r2SCAN+rVV10 run on α-cristobalite SiO2(101) with 4.9 Q³ silanols/nm², C atom (in C12H31AlN3; bonded to 2 H, N and C; C-N 1.51 Å, C-C 1.51 Å; one of 2 alike) of reacted Al(NEt2)3 (turned into C12H31AlN3 (with H from the slab, on O)), coverage 0.61 per nm² (remark: other products may be lower) finished: bond length C-H = 1.09 Å, height above the adsorbate-free surface's top heavy atom = 1.4 Å
r2SCAN+rVV10 run on (110) surface of molybdenum with a 2×1 superstructure of oxygen in threefold hollows at half-monolayer coverage, C atom (in C6H6Mo; bonded to H, 2 C and Mo; one of 6 alike) of reacted Mo(C6H6)2 (split into C6H6Mo (on Mo and O) and C6H6 (with no bond to the surface)), coverage 0.89 per nm² (remark: other products may be lower) finished: bond length C-H = 1.08 Å, shortest bond length C-C = 1.41 Å, longest bond length C-C = 1.42 Å, bond length C-Mo = 2.29 Å, height above the adsorbate-free surface's top heavy atom = 2.5 Å
r2SCAN+rVV10 run on bare monoclinic HfO2(-111), C atom (bonded to 3 H and C) of intact adsorbed EtSH, coverage 0.76 per nm² (remark: at best metastable, as a reacted form is lower) finished: bond length C-H = 1.09 Å, bond length C-C = 1.52 Å, height above the adsorbate-free surface's top heavy atom = 2.4 Å
r2SCAN+rVV10 run on hydrogen-passivated Si(100)-2×1 surface with a single H on every dimer atom, C atom (in CH3; bonded to 3 H, and to Si of the surface) of reacted ZnMe2 (split into CH3Zn (on Si) and CH3 (on Si)), coverage 0.85 per nm² (remark: other products may be lower) finished: bond length C-H = 1.09 Å, bond length C-Si (to the surface) = 1.89 Å, height above the adsorbate-free surface's top heavy atom = 1.8 Å
r2SCAN+rVV10 run on (0001)-oriented β-Si3N4 with surface concentrations of 6.0 × 10¹⁴ NH2/cm² and 6.0 × 10¹⁴ NH/cm², C atom (in C10H24MoN3; bonded to 3 H and C; one of 6 alike) of the adsorbed product of the step N-H* + Mo(NtBu)2(NMe2)2 → N-Mo(NtBu)2(NMe2)* + HNMe2, coverage 0.67 per nm² (remark: the product may have lower forms) finished: bond length C-H = 1.09 Å, bond length C-C = 1.53 Å, height above the adsorbate-free surface's top heavy atom = 4.7 Å
r2SCAN+rVV10 run on uncovered (111) face of copper, C atom (bonded to 2 H, C and S) of intact adsorbed EtSH, coverage 1.14 per nm² finished: bond length C-H = 1.09 Å, bond length C-C = 1.51 Å, bond length C-S = 1.84 Å, height above the adsorbate-free surface's top heavy atom = 3.2 Å
r2SCAN+rVV10 run on uncovered (111) face of iridium, C atom (bonded to H, 2 C and Ir; one of 6 alike) of intact adsorbed (1,3-cyclohexadiene)(methylcyclopentadienyl)iridium, coverage 0.98 per nm² (remark: partly dissociated, with a bond stretched by over 18%) finished: bond length C-H = 1.09 Å, shortest bond length C-C = 1.43 Å, longest bond length C-C = 1.51 Å, bond length C-Ir = 2.17 Å, height above the adsorbate-free surface's top heavy atom = 3.9 Å
r2SCAN+rVV10 run on bare Ru(0001), C atom (in C10H9Ru; bonded to H and 2 C, and to 2 Ru of the surface; one of 2 alike) of reacted RuCp2 (split into C10H9Ru (on Ru) and H (on Ru)), coverage 0.99 per nm² (remark: other products may be lower) finished: bond length C-H = 1.16 Å, shortest bond length C-C = 1.47 Å, longest bond length C-C = 1.48 Å, shortest bond length C-Ru (to the surface) = 2.16 Å, longest bond length C-Ru (to the surface) = 2.29 Å, height above the adsorbate-free surface's top heavy atom = 1.9 Å
r2SCAN+rVV10 run on hydroxylated α-Al2O3(0001), with 15.3 bridging OH per nm², C atom (in a molecule with no bond to the surface; bonded to H and 2 O) of intact adsorbed HCOOH, coverage 0.73 per nm² finished: bond length C-H = 1.10 Å, shortest bond length C-O = 1.22 Å, longest bond length C-O = 1.30 Å, height above the adsorbate-free surface's top heavy atom = 3.1 Å
r2SCAN+rVV10 run on gaseous (hexafluoroacetylacetonato)(vinyltrimethylsilane)copper (Cu(hfac)(vtms)), C atom (bonded to 2 H, C and Cu), isolated molecule finished: bond length C-H = 1.09 Å, bond length C-C = 1.40 Å, bond length C-Cu = 1.96 Å
r2SCAN+rVV10 run on gaseous tris(isopropylcyclopentadienyl)lanthanum (La(iPrCp)3), C atom (bonded to H and 3 C; one of 3 alike), isolated molecule finished: bond length C-H = 1.10 Å, shortest bond length C-C = 1.51 Å, longest bond length C-C = 1.53 Å
r2SCAN+rVV10 run on bare Rh(111), C atom (in C4H4S; bonded to H, C and S, and to Rh of the surface) of reacted thiophene (rearranged), coverage 1.01 per nm² (remark: other products may be lower) finished: bond length C-H = 1.09 Å, bond length C-C = 1.46 Å, bond length C-S = 1.80 Å, bond length C-Rh (to the surface) = 2.06 Å, height above the adsorbate-free surface's top heavy atom = 2.1 Å
r2SCAN+rVV10 run on pristine CoSi2(111) terminated by a complete Si–Co–Si triple layer, C atom (bonded to 3 H and C; C-C 1.48 Å) of intact adsorbed acetylacetone (enol), coverage 0.91 per nm² finished: bond length C-H = 1.09 Å, height above the adsorbate-free surface's top heavy atom = 3.1 Å
r2SCAN+rVV10 run on hydroxylated (-111) face of monoclinic-phase ZrO2 bearing 4.5 bridging OH groups per square nanometer, C atom (bonded to H, N and C; one of 2 alike) of intact adsorbed pyridine, coverage 0.75 per nm² finished: bond length C-H = 1.08 Å, bond length C-N = 1.34 Å, bond length C-C = 1.39 Å, height above the adsorbate-free surface's top heavy atom = 1.6 Å
r2SCAN+rVV10 run on bare RuAl(110) surface, C atom (bonded to 3 H and Si) of intact adsorbed SiMeCl3, coverage 1.00 per nm² (remark: at best metastable, as a reacted form is lower) finished: bond length C-H = 1.09 Å, bond length C-Si = 1.83 Å, height above the adsorbate-free surface's top heavy atom = 3.7 Å
r2SCAN+rVV10 run on 4H-SiC(0001):OH (all top Si atoms singly terminated), C atom (in C3H9Si; bonded to 3 H and Si; one of 3 alike) of the adsorbed product of the step O-H* + SiMe3(NMe2) → O-SiMe3* + HNMe2, coverage 1.02 per nm² (remark: an idealized termination; the product may have lower forms) finished: bond length C-H = 1.09 Å, bond length C-Si = 1.87 Å, height above the adsorbate-free surface's top heavy atom = 2.5 Å